We ran ωB97X-V on the gas-phase ligand exchange ReCl5 + Zn(C2H5)2 → Re(C2H5)Cl4 + Zn(C2H5)Cl and found that its length of the new rhenium–carbon bond in the first reaction product is 2.06 angstrom, its MBO of the newly formed Re–C bond in product 1 is 0.99 and its Hirshfeld partial charge on the Re atom of the first product is 0.45 e.